DFT results

RPBE gives a single Sn adatom at a B step (with a triangular microfacet) of Pd(111) (remark: the same calculation in r2SCAN+rVV10 missed its lab check on barriers; the slab's magnetism may be an artefact) an activation energy for adatom hopping on the upper terrace of 0.123 eV, a hopping activation energy along the base of the step of 0.384 eV, a step-edge crossing barrier for a downward hop, referenced to the adatom at the upper edge of 0.599 eV, an E$_{ES}$ (hopping), descent saddle relative to terrace saddle of 0.534 eV, an activation energy for step descent via the exchange mechanism, starting at the upper edge of 0.199 eV and a Schwoebel barrier for exchange at the step edge (descent saddle less terrace saddle) of 0.134 eV.
HSE06 (partly with r²SCAN force constants) + Boltzmann transport (3- and 4-phonon and isotope scattering) predicts that Ga1 In1 O4 Zn1 (R3m) (ordered model) (remark: not checked against measurements; the real, disordered material conducts heat much less well) has a κ$_{L}$ ∥ c at 300 K of 17.8 W/m-K.
harmonic transition-state theory on r²SCAN+rVV10//rev-vdW-DF2 gives dissociation of adsorbed Ir(cyclo[C(CHCH$_{3}$)CHCHCHCH]) into Ir* and cyclo[C(CHCH$_{3}$)CHCHCHCH]* on Ir(211) (remark: the same calculation in rev-vdW-DF2 missed its lab check on barriers; an adsorbate's ring lies on the surface, and has nearly left its metal; the saddle has no imaginary mode on a rigid slab) a log10 of the forward rate constant in s⁻¹ at 200 °C of 1.8, a log10 of the forward rate constant in s⁻¹ at 300 °C of 3.8 and a log10 of the forward rate constant in s⁻¹ at 400 °C of 5.1.
r2SCAN meta-GGA gives three-coordinated Si defect (2 × Si, 1 × O neighbors) near the interface of Si(001) with a SiO$_{2}$/Al$_{2}$O$_{3}$ stack, SiO$_{2}$ next to the Si (0.5 Å into the Si from interface 1, the upper (001) face of Si against SiO2, total charge 0, reaction: Si• + H2 → Si-H + H) (remark: one path at one site in one model; the released atom ends up bonded, not free; only H's modes are counted; the same calculation in HSE06 missed its lab check) a zero-point vibrational energy (ZPVE) correction to the forward barrier height, with H of -0.152 eV, a ZPE correction to the forward barrier (D) of -0.108 eV, a zero-point contribution to the barrier of the back reaction with hydrogen of -0.153 eV, a ΔE$_{ZPE}$,rev (D) of -0.108 eV, a zero-point energy correction to the reaction energy, with hydrogen of 0.001 eV and a reaction ZPE change, products minus reactants, with D of 0.001 eV.
ωB97M-V/SMD//B3LYP-D4 gives the fourth transition state in the aqueous cleavage of the Si-Si bond of SiH2(NH2)-SiH3 (a cluster model of silicon-rich nitride) by HF (3 further explicit waters, etchant at 1 mol/L, associative path; at this point: 2 H transfers) an IAO atomic charge at the Si centre of 1.37 e and an IAO charge on the leaving Si of -0.17 e.
ωB97X-D3(BJ) gives the gas-phase reaction MoH2Cp2 + cyclo[CH2SiH2CH2SiH2] → MoH(CH2SiH2CH2SiH3)Cp2 (second reactant: a molecular model of a carbosilane ring of two Si; surface modeled: a low-k organosilicate) a Mo···H distance for the cleaved bond in the product of 7.14 angstrom, a Mayer bond order of the broken Mo-H bond in the product of 0.00, a Mo-C distance in the product (new bond) of 2.25 angstrom, a Mayer bond order (MBO) of the newly formed Mo–C bond in the product of 0.87, a Si-H distance in the product (new bond) of 1.49 angstrom and a Mayer bond order (MBO) of the newly formed Si–H bond in the product of 0.95.
HSE06 hybrid DFT predicts that sulfur-site nitrogen paired with sulfur-site phosphorus in molybdenite (MoS$_{2}$) (P6$_{3}$/mmc) (2H polytype, at the measured lattice, charge 0, C3v symmetry) (remark: the structure may be metastable in r2SCAN) has a ⟨d(N–Mo)⟩ over 3 Mo neighbors of the defect N of 2.001 angstrom and a P–N bond length at the defect of 1.957 angstrom.
PBEsol on HSE06 geometries gives hafnium-site lanthanum paired with hafnium-site niobium in monoclinic HfO$_{2}$ (P2$_{1}$/c) (charge -1, spin 1/2, about C1 symmetry, nucleus: Nb with 7 O at 1.97 to 2.27 Å, part of the defect and with the most spin) (remark: transition-metal guests' couplings missed their lab check; the orbital term is left out, and may be large) an anisotropic hyperfine constant b of ⁹³Nb (A∥ = a + 2b) of -90.1 MHz.
LAK on r²SCAN geometries gives an O atom (bonded to 2 Ga and 1 Zn at 1.82 to 1.94 Å) in amorphous mixed oxide of indium, gallium and zinc in the atomic proportions 1:3:6 (defect-free, quenched sample 8) (remark: such values missed their lab check; a learned potential made the glass) a C_Q(¹⁷O) of 3.95 MHz.
RPBE//rev-vdW-DF2 predicts that CH$_{2}$CH$_{2}$OH adsorbed on the (111) face of rhodium with an existing adlayer of 1.9 EtCp/nm² (1.57 nm² cell) (remark: the same calculation in rev-vdW-DF2 missed its lab check on clean surfaces; the clean surface's cell may differ in width) has a shift in adsorption energy vs. the clean surface (positive if weaker) of 0.04 eV.
r²SCAN+rVV10//rev-vdW-DF2 gives the reaction Cu(hfac)(vtms)* → Cu(CF3C(O)CC(CF3)O)(vtms)* + H* on Al-terminated θ-CuAl2(001) precovered with 15.9 Al per nm² (1.83 nm² cell, hfac: hexafluoroacetylacetonate, vtms: vinyltrimethylsilane, SiC5H12) (remark: the same calculation in rev-vdW-DF2 missed its lab check on clean surfaces' barriers; the barrier may be far too high, as the path may not begin at the reactant's lowest pose; the clean surface was searched harder than the layer) a change in apparent activation energy relative to the clean surface, both measured from the gas phase of 1.28 eV.
r²SCAN ΔSCF on r²SCAN+rVV10 geometries predicts that a surface C atom (bonded to 3 H, and to C of the adsorbate; 1.7 Å above the adsorbate-free surface's top heavy atom) beside reacted butanal (turned into C5H11O (with CH3 from the slab, on Si)) on a-SiO$_{2}$ with 2.1 OSiMe3/nm² and 2.1 OH/nm² (coverage 0.69 per nm²) (remark: its lab check passed, but had no case like this; one small patch, and a learned potential made the glass; the surface is metastable, as it has a lower form; other products may be lower) has a C 1s core ionization energy (relative to the vacuum level of the surface with no adsorbate, calibrated using one experimental peak) of 289.63 eV.
rev-vdW-DF2 predicts that an ordered monolayer of the thiol C18H38S (R-SH → RS* + ½ H2, R = octadecyl) on unpassivated (001) face of β-Mo$_{2}$N (3.69 molecules per nm², 2 per cell) (remark: this kind of calculation missed its lab check; r2SCAN+rVV10's magnetism here may be an artefact; such tilts were far too large) has a mean polar angle of the tail axes w.r.t. the surface normal of 52 degrees.
DFT (PBEsol) gives randomly placed Cu atoms on Ta sites in Ta (Im-3m) (3.0 per 100 lattice sites) a DOS at E$_{F}$ of 1.2 states/(eV atom).
r²SCAN ΔSCF on HSE06 geometries predicts that a Si atom (bonded to 4 O at 1.58 to 1.63 Å; 3.0 Å from the defect's centre; 2.9 Å into the amorphous SiO2 from the interface) at an O vacancy with added F (charge +1; 5.7 Å into the amorphous SiO2 from the interface) in a stack of a-SiO$_{2}$ on a-InGaZnO$_{4}$ (remark: atoms' shifts narrowly missed their lab check; one small model of the interface; the frozen core made Si's shifts 12% too large in test molecules) has a Si 2p core-level shift relative to the same atom in the defect-free structure of 0.25 eV.
ωB97X-D3(BJ) predicts that the gas-phase abstraction Ir(acac)(CO)2 + F → Ir(CH3C(O)CHC(CH2)O)(CO)2 + HF (acac: acetylacetonate) has a partial atomic charge (Hirshfeld) on Ir in product 1 of 0.09 e, a F-H bond length in the second product (bond formed by the reaction) of 0.93 angstrom, a F-H Mayer BO (bond formed, product 2) of 0.97 and a net charge on F in the second product from Hirshfeld population analysis of -0.22 e.